Calculated properties

When the reaction Ru(cymene)(tmm)* → Ru(cyclo[C(C(CH3)2)CHCHC(CH3)CHCH])(tmm)* + H* on Ru(0001) precovered with 5.0 H per nm² (1.59 nm² cell, cymene: p-cymene, tmm: trimethylenemethane) is calculated with r2SCAN+rVV10//rev-vdW-DF2 (remark: the same calculation in rev-vdW-DF2 missed its lab check on clean surfaces' barriers; the search may have missed a lower arrangement of the layer), the barrier height from the adsorbed reactant to the transition state is 0.15 eV and the ΔETS relative to the clean surface (gas-phase reference for both) is 0.15 eV.
We ran optB88-vdW//rev-vdW-DF2 on the reaction cyclo[C(CC)CHCHCHCHCH]* → cyclo[C(CC)CCHCHCHCH]* + H* on Mo(111) (remark: the same calculation in rev-vdW-DF2 missed its lab check) and found that its barrier height from the adsorbed reactant to the transition state is 0.72 eV.
We ran RPBE//rev-vdW-DF2 on the elementary step Ti(NH)Br4* → TiBr4* + NH* on TiN(100) with mixed N/Ti termination and found that its barrier height from the adsorbed reactant to the transition state is 2.20 eV.
When the reaction BHOC(CH3)(CHC(CH3)(O))* → BOC(CH3)(CHC(CH3)(O))* + H* on Rh(211) is calculated with rev-vdW-DF2 (remark: this method missed its lab check; a bond is so stretched that an adsorbate may be little more than its pieces), the barrier height from the adsorbed reactant to the transition state is 0.00 eV.
When the HCO* → CH* + O* step on an Ir(111) surface pre-dosed with 5.8 CH per nm² (slab cell with a surface area of 1.03 nm²) is calculated with RPBE//rev-vdW-DF2 (remark: the barrier may be too high, as the path starts above the reactants' lowest state), the barrier height from the adsorbed reactant to the transition state is 1.95 eV, the reverse Ea relative to isolated adsorbed products is 1.59 eV and the ΔETS relative to the clean surface (gas-phase reference for both) is 0.84 eV.
We ran RPBE//rev-vdW-DF2 on Ti(CH3)_ad → Ti(CH2)_ad + H_ad on TiSi2(021) (C49 phase, Si termination, axes b > c > a) (remark: the barrier may be too low, as DFT didn't follow the whole path) and found that its barrier height from the adsorbed reactant to the transition state is 1.06 eV.
When the decomposition of adsorbed Al(acac)(CH3CH(CH2)CH3)2 to adsorbed Al(acac)(CH3CH(CH2)CH3) and adsorbed CH3CH(CH2)CH3 on the Al/Ir-terminated (110) surface of IrAl (acac: acetylacetonate) is calculated with optB88-vdW//rev-vdW-DF2 (remark: the same calculation in rev-vdW-DF2 missed its lab check; DFT didn't follow the whole path), the barrier height from the adsorbed reactant to the transition state is 0.47 eV and the transition-state energy relative to the gas-phase reactant is -1.51 eV.
When the reaction acac* → CH3CCHC(CH3)O* + O* on Co/Si-terminated CoSi(100) (acac: acetylacetonate) is calculated with optB88-vdW//rev-vdW-DF2 (remark: the same calculation in rev-vdW-DF2 missed its lab check; the barrier may be too low, as DFT didn't follow the whole path), the barrier height from the adsorbed reactant to the transition state is 0.85 eV.